GaN(10-10), with one NH2 on each top Ga and one H on each top N, F atom (no bond to the surface; accepting 3 H bonds from N) of reacted HF (split into F (with no bond to the surface) and H (on N)), coverage 1.01 per nm²; r2SCAN+rVV10 (remark: other products may be lower); minimum H···A hydrogen-bond distance with this atom as acceptor A and N as donor 1.44 Å; height along the surface normal, measured from the adsorbate-free slab's topmost heavy atom 0.4 Å